- amorphous InGaZnO_x (In/Ga/Zn molar ratio 1/3/6), Zn atom (bonded to 5 O; 3.06 Å from the defect) at interstitial H (charge -1; as H on metal; nearest metals Ga at 1.6 Å, Ga at 2.3 Å, Zn at 2.6 Å, Zn at 3.1 Å and Zn at 3.3 Å): r2SCAN (remark: such values missed their lab check; a learned potential made the glass; usually not the lowest form at this charge) quadrupole coupling C_Q of ⁶⁷Zn 20.8 MHz, field-gradient asymmetry η 0.27
- InGaZnO4 (amorphous), Zn atom (bonded to 4 O; 2.99 Å from the defect) at an O vacancy (charge +2; the missing O was bonded to 1 In, 1 Ga and 1 Zn; nearest metals In at 1.7 Å, Zn at 2.1 Å, Zn at 3.0 Å, Ga at 3.1 Å and Ga at 3.4 Å): r2SCAN (remark: such values missed their lab check; a learned potential made the glass; includes a lasting rearrangement of the glass) quadrupole coupling C_Q of ⁶⁷Zn 22.2 MHz, field-gradient asymmetry η 0.86